First-principles data

Compound & Space group & Theory & Total magnetic moment per atom [μB per atom] \\
\hline
Hf3MoFe8 & R3m & r2SCAN & 1.41 \\
SnUBr$_6$ & P-1 & r2SCAN+rVV10 & 0.00 \\
Ba3Ag4Al4 & I-43m & r2SCAN & 0.07 \\
Ta2CoAs & Amm2 & r2SCAN & 0.00 \\